Computed values

## bare TiN(100) versus amorphous SiO2 with 4.1 OH per nm², initial uptake of RuO4 after the inhibitor butanethiol (100 Pa; a full layer wherever it stays), precursor at 10 Pa
transition-state theory on r²SCAN+rVV10 (no better than guessing on published processes) results
remark: this method missed its lab check on sticking probabilities; first steps on ideal surfaces, not a film's selectivity; one patch of a glass that a learned potential made; the limits are for a further step that takes 1 s or no time; the slab has a lower form; this approach missed its lab check on selectivity; uptake on TiN(100) is rough
lower limit of lg(r_TiN(100)/r_SiO₂) at 150 °C: -0.2
lower limit of lg(r_TiN(100)/r_SiO₂) at 250 °C: 0.0
lower limit of lg(r_TiN(100)/r_SiO₂) at 350 °C: 0.1
upper limit of the common logarithm of the ratio of the uptake rate on the (100) surface of TiN to that on SiO₂ at 150 °C: 11.8
upper limit of the common logarithm of the ratio of the uptake rate on the (100) surface of TiN to that on SiO₂ at 250 °C: 12.0
upper limit of the common logarithm of the ratio of the uptake rate on the (100) surface of TiN to that on SiO₂ at 350 °C: 12.2